First-principles data

compound	space group	case	method	remark	result
TiN (titanium nitride)	#225	suspended 0.98 nm diameter [110]-oriented nanowire, 24 atoms per unit cell, composition Ti$_{12}$N$_{12}$	RPBE on rescaled r2SCAN geometries	this method missed its lab check on elements' work functions	work function Φ 4.00 eV
nickel (111) surface with adsorbed HCOO	-	slab area 0.85 × 10⁻¹⁴ cm² per cell	rev-vdW-DF2	-	work function at an adsorbate density of 4.7 nm⁻² 4.41 eV; q$_{Bader}$ per adsorbate (average, 4.7 nm⁻²) -0.59 e; work function at an adsorbate density of 5.9 nm⁻² 4.30 eV; q$_{Bader}$ per adsorbate (average, 5.9 nm⁻²) -0.57 e; work function at an adsorbate density of 7.1 nm⁻² 4.20 eV; q$_{Bader}$ per adsorbate (average, 7.1 nm⁻²) -0.56 e
Ru(0001) surface with a (2×2) quarter-monolayer oxygen overlayer at hcp sites and 11.9 subsequently adsorbed fluorine atoms per nm²	-	periodic surface cell, 1.01 nm² in area	RPBE//r2SCAN+rVV10	a rebuilt layer, which a real surface needn't reach; r2SCAN+rVV10 missed its lab check on level shifts	WF 7.38 eV; ΔΦ relative to the unmodified surface 2.38 eV
Os (osmium)	#194	suspended 0.44 nm diameter [2$\bar{1}$$\bar{1}$0]-oriented nanowire, 3 atoms per period	RPBE on rescaled r2SCAN geometries	this method missed its lab check on elements' work functions	work function Φ 4.53 eV
an adlayer of CO on Co/Si-terminated CoSi(100)	-	1.17 nm² cell	rev-vdW-DF2	-	work function at an adsorbate density of 6.0 nm⁻² 5.80 eV; q$_{Bader}$ per adsorbate (average, 6.0 nm⁻²) -0.22 e; work function at an adsorbate density of 8.5 nm⁻² 5.84 eV; q$_{Bader}$ per adsorbate (average, 8.5 nm⁻²) -0.31 e; work function at an adsorbate density of 10.2 nm⁻² 5.71 eV; q$_{Bader}$ per adsorbate (average, 10.2 nm⁻²) -0.30 e
IrSi (iridium monosilicide)	#62	suspended 0.62 nm diameter [100]-oriented nanowire, 12 atoms per unit cell, composition Ir$_6$Si$_6$	PBEsol on rescaled r2SCAN geometries	this method missed its lab check on elements' work functions	work function Φ 4.92 eV
NbAs (niobium arsenide)	#109	suspended 0.61 nm diameter [110]-oriented nanowire, 8 atoms per unit cell, composition Nb$_4$As$_4$	RPBE on rescaled r2SCAN geometries	this method missed its lab check on elements' work functions; partly reconstructed from the ideal cut	work function Φ 4.18 eV
pseudomorphic Ru/fcc-Co(111)	-	overlayer coverage Θ = 1 monolayer	r2SCAN+rVV10	-	WF 5.39 eV; minimum first-layer–substrate Co distance 2.56 angstrom; q$_{Bader}$ per atom (first layer) -0.13 e; unsigned Hirshfeld spin moment per atom in the outermost layer 0.01 Bohr magnetons; d-band center of the top layer relative to the Fermi level -1.86 eV
an adlayer of CHC on Co/Si-terminated CoSi2(110)	-	1.21 nm² cell	rev-vdW-DF2	-	work function at an adsorbate density of 6.6 nm⁻² 3.99 eV; q$_{Bader}$ per adsorbate (average, 6.6 nm⁻²) -1.23 e
uncovered Pd(111) surface	-	periodic surface cell, 0.79 nm² in area	rev-vdW-DF2//r2SCAN+rVV10	r2SCAN+rVV10's magnetism here may be an artefact	WF 5.50 eV
NiSi$_2$ (nickel disilicide)	#225	unsupported 3.05-nm-thick nanosheet with (110) faces, made, 16 monolayers	PBEsol on rescaled r2SCAN geometries	this method missed its lab check on elements' work functions	work function Φ 4.65 eV
pseudomorphic Ru/Mo(100)	-	θ = 3 ML	r2SCAN+rVV10	the slab's magnetism may be an artefact	WF 4.07 eV; minimum first-layer–substrate Mo distance 2.63 angstrom; q$_{Bader}$ per atom (first layer) -0.39 e; unsigned Hirshfeld spin moment per atom in the outermost layer 0.77 Bohr magnetons; d-band center of the top layer relative to the Fermi level -1.55 eV
MoP (molybdenum phosphide)	#187	suspended 0.92 nm diameter [10$\bar{1}$0]-oriented nanowire, 26 atoms per unit cell, composition Mo$_{13}$P$_{13}$	RPBE on rescaled r2SCAN geometries	this method missed its lab check on elements' work functions	work function Φ 4.20 eV
CHC adlayer on the Si-terminated HfSi(210) surface (b < c < a)	-	slab area 1.07 × 10⁻¹⁴ cm² per cell	rev-vdW-DF2	-	work function at an adsorbate density of 0.9 nm⁻² 4.40 eV; q$_{Bader}$ per adsorbate (average, 0.9 nm⁻²) -2.01 e; work function at an adsorbate density of 1.9 nm⁻² 4.38 eV; q$_{Bader}$ per adsorbate (average, 1.9 nm⁻²) -2.00 e; work function at an adsorbate density of 2.8 nm⁻² 4.45 eV; q$_{Bader}$ per adsorbate (average, 2.8 nm⁻²) -2.01 e
CH$_3$C adlayer on the Si-terminated PtSi(011) surface (axes b < a < c)	-	slab area 1.58 × 10⁻¹⁴ cm² per cell	rev-vdW-DF2	the surface itself rearranges; at best metastable in rev-vdW-DF2; lies above a mixture of thinner and denser layers in rev-vdW-DF2; may be far too high, as forms that rebuild the surface were set aside	work function at an adsorbate density of 6.3 nm⁻² 3.73 eV; q$_{Bader}$ per adsorbate (average, 6.3 nm⁻²) -1.22 e
bare Rh(111) following hydrogen adsorption, 1.3 × 10¹⁴ cm⁻² H added	-	periodic surface cell, 0.75 nm² in area	rev-vdW-DF2//r2SCAN+rVV10	its electronic state is in doubt; r2SCAN+rVV10 missed its lab check on level shifts; r2SCAN+rVV10's magnetism here may be an artefact	WF 5.46 eV; ΔΦ relative to the unmodified surface 0.02 eV
Br/Mo(111) adlayer system with atomic Br	-	slab area 1.2 × 10⁻¹⁴ cm² per cell	rev-vdW-DF2	the surface itself rearranges; at best metastable in rev-vdW-DF2	work function at an adsorbate density of 11.6 nm⁻² 5.75 eV; q$_{Bader}$ per adsorbate (average, 11.6 nm⁻²) -0.41 e
coherently strained Co film on clean W-terminated WC(0001)	-	θ = 2 ML	r2SCAN+rVV10	-	WF 3.99 eV; minimum first-layer–substrate W distance 2.64 angstrom; q$_{Bader}$ per atom (first layer) -0.18 e; unsigned Hirshfeld spin moment per atom in the outermost layer 2.04 Bohr magnetons; d-band center of the top layer relative to the Fermi level -1.80 eV
Al$_3$Sc (scandium trialuminide)	#221	unsupported 0.71-nm-thick nanosheet with (111) faces, made, 3 atomic layers thick, top surface covered by an ordered hydrogen overlayer at 3.5 atoms nm⁻²	DFT (r2SCAN)	this method missed its lab check on elements' work functions	work function Φ averaged over both faces 4.21 eV
an adlayer of CHC on Si-terminated TiSi(210) (axes b < c < a)	-	0.97 nm² cell	rev-vdW-DF2	-	work function at an adsorbate density of 1.0 nm⁻² 4.51 eV; q$_{Bader}$ per adsorbate (average, 1.0 nm⁻²) -2.01 e; work function at an adsorbate density of 2.1 nm⁻² 4.43 eV; q$_{Bader}$ per adsorbate (average, 2.1 nm⁻²) -2.02 e; work function at an adsorbate density of 3.1 nm⁻² 4.35 eV; q$_{Bader}$ per adsorbate (average, 3.1 nm⁻²) -2.03 e
pseudomorphic Co/V(100)	-	θ = 2 ML	r2SCAN+rVV10	the slab's magnetism may be an artefact	WF 4.34 eV; minimum first-layer–substrate V distance 2.53 angstrom; q$_{Bader}$ per atom (first layer) -0.52 e; unsigned Hirshfeld spin moment per atom in the outermost layer 1.99 Bohr magnetons; d-band center of the top layer relative to the Fermi level -1.93 eV
NH/NiAl(110), Al/Ni-terminated surface	-	slab area 0.94 × 10⁻¹⁴ cm² per cell	rev-vdW-DF2	-	work function at an adsorbate density of 1.1 nm⁻² 4.58 eV; q$_{Bader}$ per adsorbate (average, 1.1 nm⁻²) -1.36 e; work function at an adsorbate density of 6.4 nm⁻² 3.47 eV; q$_{Bader}$ per adsorbate (average, 6.4 nm⁻²) -1.39 e; work function at an adsorbate density of 8.5 nm⁻² 3.23 eV; q$_{Bader}$ per adsorbate (average, 8.5 nm⁻²) -1.40 e
CuAl$_2$ (copper dialuminide)	#140	unsupported 1.84-nm-thick nanosheet with (110) faces, made, 17 atomic layers, Al termination on both faces, as-cut d$_{12}$ = 1.35 Å to the subsurface Al layer, ordered N overlayer on the top face, coverage 4.9 atoms nm⁻²	RPBE on rescaled r2SCAN geometries	this method missed its lab check on elements' work functions	work function Φ averaged over both faces 4.37 eV
an adlayer of N(CH3)2 on Si-terminated TaSi2(10-12)	-	1.53 nm² cell	rev-vdW-DF2	the surface itself rearranges; a forced packing, past saturation; may be far too high, as forms that rebuild the surface were set aside	work function at an adsorbate density of 7.9 nm⁻² 2.95 eV; q$_{Bader}$ per adsorbate (average, 7.9 nm⁻²) -0.81 e